DFT results

At the r²SCAN+rVV10 level, KPbAcCl6 [P42nm] shows an electric field gradient (EFG) Vzz at actinium nuclei of 13.0 ×10²¹ V/m² and a (Vxx − Vyy)/Vzz at the Ac site of 0.91. According to r²SCAN+rVV10, YbSc2Bi [No. 63] has an electric field gradient (EFG) Vzz at bismuth nuclei of 4.09 ×10²¹ V/m², a (Vxx − Vyy)/Vzz at the Bi site of 0.07, an absolute value of eQV_zz/h at the bismuth nucleus of 41.7 MHz and a position of the highest-frequency peak in the bismuth NQR spectrum of 6.95 MHz. According to r2SCAN meta-GGA, TlPbAlF6 [No. 74] has an electric field gradient (EFG) Vzz at thallium nuclei of -8.93 ×10²¹ V/m², a (Vxx − Vyy)/Vzz at the Tl site of 0.30, an electric field gradient (EFG) Vzz at lead nuclei of -17.5 ×10²¹ V/m², a (Vxx − Vyy)/Vzz at the Pb site of 0.96, an electric field gradient (EFG) Vzz at aluminum nuclei of 2.55 ×10²¹ V/m² and a (Vxx − Vyy)/Vzz at the Al site of 0.02. According to r2SCAN meta-GGA, BaPd5As3 [No. 63] has an electric field gradient (EFG) Vzz at barium nuclei of 6.68 ×10²¹ V/m², a (Vxx − Vyy)/Vzz at the Ba site of 0.04, an absolute value of eQV_zz/h at the barium nucleus of 38.1 MHz and a position of the highest-frequency peak in the barium NQR spectrum of 19.1 MHz. At the r2SCAN meta-GGA level, CaMg6Si2 [No. 123] shows an electric field gradient (EFG) Vzz at calcium nuclei of 0.19 ×10²¹ V/m², a (Vxx − Vyy)/Vzz at the Ca site of 0.00, an absolute value of eQV_zz/h at the calcium nucleus of 0.183 MHz, a position of the highest-frequency peak in the calcium NQR spectrum of 0.039 MHz, an electric field gradient (EFG) Vzz at silicon nuclei of 1.83 ×10²¹ V/m² and a (Vxx − Vyy)/Vzz at the Si site of 0.00. At the r2SCAN meta-GGA level, Hf3C2As [No. 194] shows an electric field gradient (EFG) Vzz at carbon nuclei of 0.28 ×10²¹ V/m², a (Vxx − Vyy)/Vzz at the C site of 0.00, an electric field gradient (EFG) Vzz at arsenic nuclei of -2.62 ×10²¹ V/m², a (Vxx − Vyy)/Vzz at the As site of 0.00, an absolute value of eQV_zz/h at the arsenic nucleus of 19.7 MHz and a position of the highest-frequency peak in the arsenic NQR spectrum of 9.85 MHz. According to r²SCAN+rVV10, Ba8Pt3P [No. 166] has an electric field gradient (EFG) Vzz at phosphorus nuclei of 1.24 ×10²¹ V/m² and a (Vxx − Vyy)/Vzz at the P site of 0.00. At the r2SCAN meta-GGA level, Ti5Co4Zn [No. 123] shows an electric field gradient (EFG) Vzz at zinc nuclei of 0.18 ×10²¹ V/m², a (Vxx − Vyy)/Vzz at the Zn site of 0.00, an absolute value of eQV_zz/h at the zinc nucleus of 0.541 MHz and a position of the highest-frequency peak in the zinc NQR spectrum of 0.162 MHz.